tetragonal Mo<sub>2</sub>Co<sub>3</sub>Pt<sub>3</sub> (space group P-4m2) was studied in r2SCAN (remark: doubtful: it includes the strain energy of another functional's geometry), where its E<sub>form</sub> equals 0.0 eV/atom.
Within r2SCAN, trigonal ZrTiWN<sub>3</sub> (space group P3m1) is found to have a D(E) averaged from about 0.4 eV below to about 0.4 eV above E<sub>F</sub> of 0.449 states/eV per atom.
rhombohedral LiBiTiSnO<sub>6</sub> (space group R3) (1/1 superlattice) was studied in MACE-MPA-0 (machine-learned potential), where its K<sub>0</sub> equals 110 GPa.
orthorhombic SnGeSTe (space group Pmc2<sub>1</sub>) was studied in rev-vdW-DF2 (remark: doubtful: the gap is so narrow that the bands may be inverted), where its orientationally averaged effective hole mass (harmonic average) equals 0.187 mₑ.
Within PET-OMat-S (machine-learned potential), heazlewoodite (trinickel disulphide) is found to have an E<sub>form</sub> of -0.4 eV/atom. Experimentally, it has a formation enthalpy of -203 kJ/mol (trigonal, 298 K).
orthorhombic Al<sub>3</sub>PSbAs (space group Pmm2) (1/1 superlattice) was studied in MACE-MPA-0 (machine-learned potential), where its cell volume per atom equals 24 Å3/atom.
Within vdW-DF2, a two-dimensional crystal of cobaltous bromide (bilayer, parallel stacking, Br over Co) is found to have a net spin moment of 1.0 μB per atom.
tetragonal Cd<sub>4</sub>S<sub>2</sub>TeSe (space group P-4m2) (2/2 superlattice) was studied in Stillinger-Weber (force field), where its cell volume per atom equals 28 Å3/atom.
Within r2SCAN+rVV10, MnFeCo2Ni2 (space group P4mm) (1 + 1 superlattice) is found to have a D(E) averaged from about 0.4 eV below to about 0.4 eV above E<sub>F</sub> of 0.845 states/eV per atom, a spin polarization P close to the Fermi level of -49.87 % and a largest atomic spin magnetic moment of 3.223 Bohr magnetons.
A sheet of InTe (two layers, parallel, Te over Te) was studied in LDA, where its computed minimum vertical band gap equals 1.125 eV.
trigonal MoWN<sub>2</sub> (space group P3m1) (2/2 superlattice) was studied in PBE, where its density equals 12.55 g/cm3, its mean nearest-neighbour (NN) spacing equals 2.162 angstrom, its unit cell dimension a equals 2.859 angstrom, its unit cell dimension c equals 11.51 angstrom, its average distance from Mo to its 6 nearest neighbors equals 2.195 angstrom and its average distance from W to its 6 nearest neighbors equals 2.185 angstrom.
Within MACE-MPA-0 (machine-learned potential), orthorhombic Cd<sub>2</sub>Sn<sub>2</sub>SSe<sub>2</sub>Te (space group Pmm2) (2/2 superlattice) is found to have a frequency of the highest optical mode at Γ in the computed cell of 163.5 cm^-1.
monoclinic In<sub>2</sub>AlGaN<sub>4</sub> (space group Pm) (2/2 superlattice) was studied in HSE06@PBE, where its computed bandgap equals 2.0 eV.
Within HSE06@PBE, triclinic In<sub>2</sub>MgZnSi<sub>2</sub>N<sub>6</sub> (space group P1) (1/1 superlattice) is found to have a computed bandgap of 3.1 eV.
Within HSEsol, a two-dimensional crystal of Bi<sub>2</sub>SeTe<sub>2</sub> (180°-twisted bilayer, Te-on-Se stacking) (remark: doubtful) is found to have an IP of 6.2 eV.
Within PBE, orthorhombic SnGe<sub>3</sub> (space group Pmn2<sub>1</sub>) is found to have a unit cell dimension a of 4.213 angstrom, a unit-cell parameter b of 6.959 angstrom, a unit cell dimension c of 7.312 angstrom, a density of 5.215 g/cm3, a mean nearest-neighbour (NN) spacing of 2.535 angstrom and an average distance from Ge to its 4 nearest neighbors of 2.567 angstrom.